AgCu3 (Pmmn); PET-OMAD-S (machine-learned potential); lowest Γ-point phonon frequency excluding acoustic modes (imaginary reported as negative): 64.87 cm^-1
TaMoAuAl5 (Pmm2); PBEsol; lowest Γ-point phonon frequency excluding acoustic modes (imaginary reported as negative): 87.17 cm^-1
C20H18 (C2); r²SCAN+D3(BJ); lowest Γ-point phonon frequency excluding acoustic modes (imaginary reported as negative): 48.62 cm^-1
C$_4$F$_6$ (R$\bar{3}$m, rhombohedral), (0001) in-plane biaxial strain of +2%; r²SCAN+D3(BJ); lowest Γ-point phonon frequency excluding acoustic modes (imaginary reported as negative): -41.32 cm^-1
AgH$_4$NTe$_4$W (I$\bar{4}$, tetragonal); PET-OMAD-S+D3(BJ) (machine-learned potential); lowest Γ-point phonon frequency excluding acoustic modes (imaginary reported as negative): -185.9 cm^-1
gamma-brass Cu$_9$In$_4$, external pressure of 2.5 GPa; PET-OMAD-S (machine-learned potential); lowest Γ-point phonon frequency excluding acoustic modes (imaginary reported as negative): 24.08 cm^-1
Ag$_4$GeSe$_2$Te$_4$Ti (Cm, monoclinic); PET-MAD-S 1.6 (machine-learned potential); lowest Γ-point phonon frequency excluding acoustic modes (imaginary reported as negative): 21.59 cm^-1
InAg2Sn4 (C2/m); PBEsol; lowest Γ-point phonon frequency excluding acoustic modes (imaginary reported as negative): 25.23 cm^-1
Co$_3$NiPd$_2$ (Imma, orthorhombic); PET-OMat-S (machine-learned potential) (remark: doubtful: it relaxed to a cell whose proportions differ from the given one's by over 8%); lowest Γ-point phonon frequency excluding acoustic modes (imaginary reported as negative): 93.09 cm^-1
Pt4In3Ge (I4/mmm); PBEsol; lowest Γ-point phonon frequency excluding acoustic modes (imaginary reported as negative): 28.16 cm^-1
ordered Sn$_{0.375}$Ge$_{0.625}$ (P$\bar{4}$3m, cubic); LDA; lowest Γ-point phonon frequency excluding acoustic modes (imaginary reported as negative): 57.00 cm^-1
C$_2$GaMo$_3$ (P6$_3$/mmc, hexagonal); HSE06; lowest Γ-point phonon frequency excluding acoustic modes (imaginary reported as negative): 52.03 cm^-1
Ni$_4$Si$_3$Ti (Cmm2, orthorhombic); PBEsol; lowest Γ-point phonon frequency excluding acoustic modes (imaginary reported as negative): 103.5 cm^-1
C$_2$TaW$_2$ (P6$_3$/mmc, hexagonal); PET-OMat-S (machine-learned potential); lowest Γ-point phonon frequency excluding acoustic modes (imaginary reported as negative): -60.84 cm^-1
Au$_4$InSb$_3$ (Cmmm, orthorhombic); PBEsol; lowest Γ-point phonon frequency excluding acoustic modes (imaginary reported as negative): 30.02 cm^-1
rock-salt InN (Fm-3m), -2.4% biaxial strain in the (001) plane; SevenNet-l3i5 (machine-learned potential); lowest Γ-point phonon frequency excluding acoustic modes (imaginary reported as negative): 117.6 cm^-1
Ti4NiAg (P4/mmm); HSE06; lowest Γ-point phonon frequency excluding acoustic modes (imaginary reported as negative): 96.57 cm^-1
Cd2AuGaSe4 (I-42m); PET-MAD-S 1.6 (machine-learned potential); lowest Γ-point phonon frequency excluding acoustic modes (imaginary reported as negative): -34.54 cm^-1
CaGeLaSn (Amm2, orthorhombic); PET-MAD-S 1.6 (machine-learned potential); lowest Γ-point phonon frequency excluding acoustic modes (imaginary reported as negative): 70.89 cm^-1
Ni$_2$Si (Fm$\bar{3}$m, cubic); optB86b-vdW; lowest Γ-point phonon frequency excluding acoustic modes (imaginary reported as negative): 240.7 cm^-1
Au$_5$Zn$_3$ (P4/mmm, tetragonal); MACE-MPA-0 (machine-learned potential); lowest Γ-point phonon frequency excluding acoustic modes (imaginary reported as negative): 37.50 cm^-1
TaNb6 (I4/mmm); MACE-MPA-0 (machine-learned potential); lowest Γ-point phonon frequency excluding acoustic modes (imaginary reported as negative): 24.28 cm^-1
CrMoTa$_2$ (P4/mmm, tetragonal); PBEsol; lowest Γ-point phonon frequency excluding acoustic modes (imaginary reported as negative): 138.7 cm^-1
P$_4$Ru (C222$_1$, orthorhombic); PBEsol; lowest Γ-point phonon frequency excluding acoustic modes (imaginary reported as negative): 145.9 cm^-1; ε$_∞$ (isotropic average): 18.73; directionally averaged long-wavelength refractive index: 4.328
Hf$_3$NiRh$_4$ (P4/mmm, tetragonal); PET-OMat-S (machine-learned potential); lowest Γ-point phonon frequency excluding acoustic modes (imaginary reported as negative): 66.37 cm^-1
AlMnPb (P4/nmm, tetragonal); PBEsol; lowest Γ-point phonon frequency excluding acoustic modes (imaginary reported as negative): 69.56 cm^-1
CuTe$_2$Ti$_6$ (P$\bar{6}$2m, hexagonal); PET-MAD-S 1.6 (machine-learned potential); lowest Γ-point phonon frequency excluding acoustic modes (imaginary reported as negative): 109.6 cm^-1
Co$_3$NiPt$_2$ (C2/m, monoclinic); PBEsol; lowest Γ-point phonon frequency excluding acoustic modes (imaginary reported as negative): 105.0 cm^-1
C$_2$Sc$_2$Ta (C2/c, monoclinic); HSE06; lowest Γ-point phonon frequency excluding acoustic modes (imaginary reported as negative): 146.6 cm^-1
Ni$_4$Y$_3$Zn$_2$ (C2/m, monoclinic); MACE-MPA-0 (machine-learned potential); lowest Γ-point phonon frequency excluding acoustic modes (imaginary reported as negative): 42.19 cm^-1
Al$_2$Ta$_2$TiW$_3$ (Pm, monoclinic); PET-OMat-S (machine-learned potential); lowest Γ-point phonon frequency excluding acoustic modes (imaginary reported as negative): 79.40 cm^-1
CoPt2Pd (P4/mmm); PBEsol; lowest Γ-point phonon frequency excluding acoustic modes (imaginary reported as negative): 86.90 cm^-1